Computed values

| crystal | symmetry | functional | remark | magnetic moment [μ_B/atom] |
|---|---|---|---|---|
| Er2RhPd | #123 | DFT-r2SCAN | 4f moments left out | 0.0 |